First-principles data

With RPBE//r2SCAN+rVV10, we obtain for Cl/Rh(111) with 8.0 Cl atoms nm⁻² adsorbed on the originally clean surface (simulation cell with a 0.75 nm² cross-section parallel to the surface) (remark: r2SCAN+rVV10 missed its lab check on level shifts; r2SCAN+rVV10's magnetism here may be an artefact) a work function of 5.60 eV and a ΔΦ relative to the unmodified surface of 0.61 eV.
Calculations on Cl/Pd(100) with 6.6 Cl atoms nm⁻² adsorbed on the originally clean surface (simulation cell with a 1.21 nm² cross-section parallel to the surface) with r2SCAN+rVV10 (remark: its electronic state is in doubt; r2SCAN+rVV10's magnetism here may be an artefact; this method missed its lab check on level shifts) yield a work function of 5.68 eV and a ΔΦ relative to the unmodified surface of 0.55 eV.
With rev-vdW-DF2, we obtain for an adlayer of Cp on Al/Cu-terminated η2-CuAl(001) (axes b < c < a) (1.48 nm² cell) a work function at an adsorbate density of 2.7 nm⁻² of 3.94 eV, an average QTAIM (Bader) charge per adsorbate at 2.7 nm⁻² of -0.75 e, a work function at an adsorbate density of 3.4 nm⁻² of 4.25 eV, an average QTAIM (Bader) charge per adsorbate at 3.4 nm⁻² of -0.70 e, a work function at an adsorbate density of 4.1 nm⁻² of 4.47 eV and an average QTAIM (Bader) charge per adsorbate at 4.1 nm⁻² of -0.70 e.
With RPBE on rescaled r2SCAN geometries, we obtain for a free-standing 1.92 nm diameter [111] nanowire of NiAl (space group Pm-3m) (122 atoms per repeat, as Al61Ni61) (remark: this method missed its lab check on elements' work functions) a work function of 4.57 eV.
With rev-vdW-DF2, we obtain for an adlayer of Cp on Mo/Si-terminated tetragonal MoSi2(110) (1.61 nm² of surface per periodic cell) (remark: the surface itself rearranges; a forced packing, past saturation) a work function at an adsorbate density of 5.6 nm⁻² of 4.07 eV and an average QTAIM (Bader) charge per adsorbate at 5.6 nm⁻² of -0.73 e.
With PBEsol on rescaled r2SCAN geometries, we obtain for a free-standing 0.65 nm diameter [0001] nanowire of ditantalum nitride (space group P-3m1) (wire stoichiometry Ta8N4, 12 atoms in the 1D unit cell) (remark: this method missed its lab check on elements' work functions) a work function of 3.61 eV.
With RPBE on rescaled r2SCAN geometries, we obtain for a free-standing 1.1 nm thick (0001) film of NbSi2 (space group P6222) (5 atomic layers) (remark: this method missed its lab check on elements' work functions) a work function of 3.96 eV.
With PBEsol on rescaled r2SCAN geometries, we obtain for a free-standing 1.34 nm diameter [100] nanowire of Os2Al3 (space group I4/mmm) (wire stoichiometry Al19Os13, 32 atoms in the 1D unit cell) (remark: this method missed its lab check on elements' work functions) a work function of 4.39 eV.
Calculations on H/Ru(10-10) with 8.7 H atoms nm⁻² adsorbed on the originally clean surface (simulation cell with a 0.92 nm² cross-section parallel to the surface) with rev-vdW-DF2//r2SCAN+rVV10 (remark: its electronic state is in doubt; r2SCAN+rVV10 missed its lab check on level shifts; r2SCAN+rVV10's magnetism here may be an artefact) yield a work function of 5.73 eV and a ΔΦ relative to the unmodified surface of 0.72 eV.
With rev-vdW-DF2, we obtain for an adlayer of atomic Al on Al/Cu-terminated θ-CuAl2(101) (1.41 nm² of surface per periodic cell) (remark: lies above a mixture of thinner and denser layers in rev-vdW-DF2) a work function at an adsorbate density of 6.4 nm⁻² of 4.26 eV, an average QTAIM (Bader) charge per adsorbate at 6.4 nm⁻² of 0.17 e, a work function at an adsorbate density of 8.5 nm⁻² of 4.23 eV, an average QTAIM (Bader) charge per adsorbate at 8.5 nm⁻² of 0.15 e, a work function at an adsorbate density of 10.7 nm⁻² of 4.35 eV and an average QTAIM (Bader) charge per adsorbate at 10.7 nm⁻² of 0.18 e.
Calculations on O/Nb(110) with 26.1 O atoms nm⁻² adsorbed on the originally clean surface (simulation cell with a 0.92 nm² cross-section parallel to the surface) with r2SCAN+rVV10 (remark: a rebuilt layer, which a real surface needn't reach; this method missed its lab check on level shifts) yield a work function of 4.73 eV and a ΔΦ relative to the unmodified surface of 0.04 eV.
With rev-vdW-DF2, we obtain for an adlayer of dmap on Ni/Si-terminated NiSi(010) (axes b < a < c) (1.73 nm² cell, dmap: 1-dimethylamino-2-propoxide) a work function at an adsorbate density of 4.0 nm⁻² of 2.95 eV and an average QTAIM (Bader) charge per adsorbate at 4.0 nm⁻² of -0.84 e.
With DFT-r2SCAN, we obtain for a free-standing 0.63 nm diameter [001] nanowire of Al3Hf (space group I4/mmm) (D0₂₂ phase, 16 atoms per 1D unit cell, Al12Hf4) (remark: this method missed its lab check on elements' work functions; partly reconstructed from the ideal cut; magnetic here, unlike the bulk, perhaps spuriously; counted from a Fermi level inside its gap) a work function of 4.05 eV.
With RPBE on rescaled r2SCAN geometries, we obtain for a free-standing 0.73 nm diameter [100] nanowire of palladium monosilicide (space group Pnma) (wire stoichiometry Pd8Si8, 16 atoms in the 1D unit cell) (remark: this method missed its lab check on elements' work functions; partly reconstructed from the ideal cut) a work function of 4.47 eV.
With RPBE on rescaled r2SCAN geometries, we obtain for a free-standing 1.09 nm thick (110) film of Ru2Al3 (space group I4/mmm) (thickness of 5 atomic planes) (remark: this method missed its lab check on elements' work functions) a work function of 4.44 eV.
With r2SCAN+rVV10, we obtain for initially clean ZrN(100) after adsorption of 4.8 O atoms per nm² (simulation cell with a 0.84 nm² cross-section parallel to the surface) (remark: a rebuilt layer, which a real surface needn't reach) a work function of 3.67 eV and a ΔΦ relative to the unmodified surface of 1.39 eV.
Calculations on F/W(100) with 1.3 F atoms nm⁻² adsorbed on the originally clean surface (simulation cell with a 0.80 nm² cross-section parallel to the surface) with rev-vdW-DF2//r2SCAN+rVV10 (remark: r2SCAN+rVV10 missed its lab check on level shifts; r2SCAN+rVV10's magnetism here may be an artefact) yield a work function of 4.78 eV and a ΔΦ relative to the unmodified surface of 0.21 eV.
Calculations on a free-standing 2.92 nm thick (111) film of tantalum nitride (space group Fm-3m) (23 atomic layers, symmetric Ta termination) with DFT-r2SCAN (remark: this method missed its lab check on elements' work functions) yield a work function of 4.98 eV.
With RPBE on rescaled r2SCAN geometries, we obtain for a free-standing 2.39 nm thick (110) film of ScAl (space group Pm-3m) (thickness of 10 atomic planes) (remark: this method missed its lab check on elements' work functions) a work function of 3.48 eV.
With rev-vdW-DF2//r2SCAN+rVV10, we obtain for F/Ag(111) with 6.9 F atoms nm⁻² adsorbed on the originally clean surface (simulation cell with a 0.86 nm² cross-section parallel to the surface) (remark: r2SCAN+rVV10 missed its lab check on level shifts) a work function of 7.12 eV and a ΔΦ relative to the unmodified surface of 2.38 eV.
Calculations on a restructured form of adsorbate-free C54-TiSi2(001) after adsorbing 23.0 F per nm² (simulation cell with a 1.57 nm² cross-section parallel to the surface) with rev-vdW-DF2//r2SCAN+rVV10 (remark: a rebuilt layer, which a real surface needn't reach; r2SCAN+rVV10's magnetism here may be an artefact) yield a work function of 5.78 eV and a ΔΦ relative to the unmodified surface of 1.19 eV.
With PBEsol on rescaled r2SCAN geometries, we obtain for a free-standing 0.89 nm thick (0001) film of rhenium (space group P6_3/mmc) (thickness of 4 atomic planes) (remark: this method missed its lab check on elements' work functions) a work function of 5.17 eV.
With RPBE on rescaled r2SCAN geometries, we obtain for a free-standing 1.82 nm thick (111) film of OsAl (space group Pm-3m) (21 atomic layers, symmetric Al termination) (remark: this method missed its lab check on elements' work functions) a work function of 4.62 eV.
Calculations on an adlayer of NH2 on Si/Ti-terminated Ti5Si3(0001) (1.44 nm² cell) with rev-vdW-DF2 (remark: the surface itself rearranges) yield a work function at an adsorbate density of 14.6 nm⁻² of 2.36 eV and an average QTAIM (Bader) charge per adsorbate at 14.6 nm⁻² of -0.74 e.
With RPBE on rescaled r2SCAN geometries, we obtain for a free-standing 1.3 nm thick (110) film of scandium trialuminide (space group Pm-3m) (9-atomic-layer slab, Al termination on both surfaces, ordered Cl overlayer adsorbed on the upper one at a coverage of 4.2 atoms/nm²) (remark: this method missed its lab check on elements' work functions) a WF (avg. of top and bottom faces) of 4.16 eV.
With PBEsol on rescaled r2SCAN geometries, we obtain for a free-standing 0.65 nm diameter [10-10] nanowire of Pt2Al3 (space group P-3m1) (wire stoichiometry Al9Pt6, 15 atoms in the 1D unit cell) (remark: this method missed its lab check on elements' work functions; partly reconstructed from the ideal cut) a work function of 4.37 eV.
Calculations on an adlayer of atomic I on Al-terminated D023-ZrAl3(110) (1.47 nm² cell) with rev-vdW-DF2 (remark: the surface itself rearranges) yield a work function at an adsorbate density of 6.1 nm⁻² of 4.68 eV, an average QTAIM (Bader) charge per adsorbate at 6.1 nm⁻² of -0.68 e, a work function at an adsorbate density of 6.8 nm⁻² of 4.86 eV and an average QTAIM (Bader) charge per adsorbate at 6.8 nm⁻² of -0.65 e.
With rev-vdW-DF2, we obtain for atomic nitrogen adsorbed as a layer on Ir(100) (1.19 nm² of surface per periodic cell) (remark: the surface itself rearranges) a work function at an adsorbate density of 13.4 nm⁻² of 6.28 eV and an average QTAIM (Bader) charge per adsorbate at 13.4 nm⁻² of -0.70 e.
Calculations on a free-standing 1.07 nm diameter [110] nanowire of purple plague (space group Fm-3m) (wire stoichiometry Al14Au7, 21 atoms in the 1D unit cell) with PBEsol on rescaled r2SCAN geometries (remark: this method missed its lab check on elements' work functions; partly reconstructed from the ideal cut) yield a work function of 4.24 eV.
Calculations on a free-standing 0.42 nm thick (10-10) film of Ni2Al3 (space group P-3m1) (4 atomic layers, symmetric Al termination) with DFT-r2SCAN (remark: this method missed its lab check on elements' work functions) yield a work function of 4.16 eV.
With DFT-PBEsol, we obtain for a free-standing 0.79 nm thick (0001) film of cobalt (space group P6_3/mmc) (4-atomic-layer slab, ordered Cl adsorption on the top side at a coverage of 9.6 × 10¹⁴ atoms/cm²) (remark: this method missed its lab check on elements' work functions) a WF (avg. of top and bottom faces) of 4.83 eV.
With r2SCAN+rVV10, we obtain for Br/Mo(211) with 4.1 Br atoms nm⁻² adsorbed on the originally clean surface (simulation cell with a 0.97 nm² cross-section parallel to the surface) (remark: r2SCAN+rVV10's magnetism here may be an artefact; this method missed its lab check on level shifts) a work function of 4.71 eV and a ΔΦ relative to the unmodified surface of 0.51 eV.